Q: What does PBEsol give for Hf3CuN4 (#221)?
A: The Poisson's ratio (Voigt–Reuss–Hill average) is 0.260, the longitudinal wave velocity of the polycrystalline aggregate is 6.203 km/s, the polycrystalline transverse sound velocity is 3.535 km/s and the Debye characteristic temperature from elastic data is 525.5 K.